amorphous InGaZnO4 with a low mass density of 5.53 g cm⁻³, O atom (bonded to 1 In, 1 Ga and 1 Zn; 3.06 Å from the defect) at an O vacancy (charge +2; the missing O was bonded to 2 In and 1 Zn; nearest metals Zn at 2.8 Å, In at 2.9 Å, Zn at 3.2 Å, In at 3.3 Å and Ga at 3.6 Å) by HSE06 on r2SCAN geometries (remark: such values missed their lab check; a learned potential made the glass) -> nuclear quadrupole coupling constant C_Q of ¹⁷O 5.36 MHz